[r²SCAN+rVV10] Th5As4Se (space group Immm), (103) surface: surface energy = 1.31 J/m²
[r²SCAN+rVV10] lithium hexafluoroarsenate (space group R-3, rhombohedral): bulk modulus = 29 GPa